{"compound": "amorphous ternary oxide containing gallium and zinc in a mole ratio of 1 to 5", "system": "Zn atom (with a share of the trapped electrons; neighbours O at 2.03, 2.04 and 2.13 Å; nearest metal Zn at 2.61 Å; 2.01 Å from the defect) at an O vacancy holding one H (charge -1; as H on metal; the missing O was bonded to 4 Zn; nearest metals Zn at 1.9 Å, Zn at 2.0 Å, Zn at 2.1 Å, Zn at 2.2 Å and Zn at 3.4 Å)", "method": "LAK ΔSCF on r2SCAN geometries", "remark": "not checked against measurements; a learned potential made the glass; it may ionize in a larger cell; metals trap two of the electrons, and in HSE06 such forms are almost never as stable as charge +1; without the cell's charged background, about 0.2 eV higher per unit of positive charge", "core-level Zn 2p binding-energy shift (relative to its element's mean in the defect-free film) [eV]": -0.44}
{"compound": "amorphous In-Zn oxide (In:Zn = 1:2)", "system": "Zn atom (with a share of the trapped electrons; neighbours O at 1.98, 2.02 and 2.06 Å; nearest metal In at 2.71 Å; 1.79 Å from the defect) at an O vacancy with one H 3.9 Å away (charge -1; as H on metal; the missing O was bonded to 1 In and 3 Zn; the metals nearest to the vacant site are In at 1.7 Å, Zn at 1.8 Å, In at 2.4 Å, In at 2.5 Å and Zn at 3.2 Å)", "method": "LAK ΔSCF on r2SCAN geometries", "remark": "not checked against measurements; a learned potential made the glass; it may ionize in a larger cell; metals trap two of the electrons, and in HSE06 such forms are almost never as stable as charge +1; includes a lasting rearrangement of the glass; without the cell's charged background, about 0.2 eV higher per unit of positive charge", "core-level Zn 2p binding-energy shift (relative to its element's mean in the defect-free film) [eV]": 0.11}